* N6 W5 in P6_3/mcm, neutral nitrogen vacancy (V_N), N-rich chemical potentials: r2SCAN meta-GGA formation energy 3.1 eV
* Ba2 La1 O9 Ti3 in Cmmm, neutral lanthanum vacancy (V_La), La-rich chemical potentials: r2SCAN+U formation energy 4.7 eV
* Cu1 Sn2 Zr1 in P4/nmm, neutral copper vacancy (V_Cu), Cu-rich chemical potentials: r2SCAN meta-GGA formation energy 0.4 eV
* Cu3 La1 O12 Ru4 in Im-3, neutral ruthenium vacancy (V_Ru), Ru-rich chemical potentials: r2SCAN meta-GGA formation energy 1.7 eV
* Cu3Sn in Cmcm, neutral Sn vacancy, site 4c at 0 0.92 0.25, Sn-rich: r2SCAN meta-GGA (remark: ends as Cu on Sn's site beside a vacancy of Cu) formation energy 0.8 eV
* Al1 Ga2 Zn9 in P4/mmm, neutral aluminum vacancy (V_Al), Al-rich chemical potentials: r2SCAN meta-GGA formation energy 0.5 eV
* lanthanum copper oxysulfide in P4/nmm, neutral copper vacancy (V_Cu), Cu-rich chemical potentials: r2SCAN meta-GGA formation energy 0.2 eV
* Fe10O11 in P-1, neutral O vacancy, site 2i at 0.44 0.84 0.1, O-rich: r2SCAN+U formation energy 3.6 eV
* B4 Rh1 Y1 in Pbam, neutral rhodium vacancy (V_Rh), Rh-rich chemical potentials: r2SCAN meta-GGA formation energy 2.3 eV
* double perovskite Ba2MnWO6 in Fm-3m, neutral Ba vacancy, Ba-rich: r2SCAN+U formation energy 6.8 eV
* Ba11 In6 O3 in I4/mcm, neutral indium vacancy (V_In), Wyck. 8h, x/a = 0.07, y/b = 0.57, z/c = 0, In-rich chemical potentials: r2SCAN meta-GGA formation energy 1.6 eV
* TbMgNi in Cmcm, neutral Mg vacancy, Mg-rich: r2SCAN meta-GGA formation energy 1.3 eV